An O atom (bonded to 3 In and 1 Zn; 3.61 Å from the defect) at interstitial H (charge +1; as a hydroxyl; nearest metals Zn at 2.5 Å, Ga at 2.6 Å, In at 2.6 Å, Zn at 2.9 Å and In at 3.1 Å) in melt-quenched amorphous InGaZnO4 (quench rate 270 K/ps) was studied in LAK on r²SCAN geometries (remark: such values missed their lab check; a learned potential made the glass), where its ¹⁷O quadrupole coupling C_Q (eQV_zz/h) equals 1.51 MHz.